Si₃SeS₅ in C2/m, no. 12 | hybrid DFT (HSE06) | calculated bandgap energy 3.19 eV
MoB₂S₄ in R3, no. 146 | hybrid DFT (HSE06) | calculated minimum direct energy gap 2.25 eV | calculated Eg (with SOC) 2.08 eV
BaNb₂WO₆ in P6̄2m, no. 189 | DFT (r2SCAN) | ΔEf -2.73 eV atom⁻¹
Be₃SeS₂ in Cc, no. 9, H in an interstitial position | the study of a defect (r²SCAN, against HSE06's band edges) | defect formation energy E_f (EF at midgap, most favorable chemical potentials) 2.65 eV